Simulation summary

compound; symmetry; functional; result
Cu₂Ba₂S₃; C2/m, No. 12; r2SCAN+rVV10; "electrons per atom (filled shells, Ba 5p) 6.0; band centre from the valence band top (filled shells, Ba 5p) -13.07 eV; electrons per atom (filled shells, Cu 3d) 9.8; band centre from the valence band top (filled shells, Cu 3d) -2.17 eV; electrons per atom (filled shells, S 3p) 5.3; band centre from the valence band top (filled shells, S 3p) -3.18 eV"
CaEu2IrO6; P21/c; r²SCAN; "plasma frequency 0.77 eV; rms Fermi velocity 0.65 ×10⁵ m/s; resistivity times mean free path 61.7 ×10⁻¹⁶ Ω m²; lowest plasma frequency 0.54 eV; highest plasma frequency 1.06 eV; resistivity times mean free path along best axis 35.2 ×10⁻¹⁶ Ω m²"
Mg2Ni3Ge; R-3m; HSE; calculated band gap 0.00 eV
Sn₃MgCa₂Te₆; C2/m, No. 12; r2SCAN+SOC; "valence spin splitting 0.00 meV; valence spin splitting coefficient α 0.00 eV Å; conduction spin splitting 0.00 meV; conduction spin splitting coefficient α 0.00 eV Å"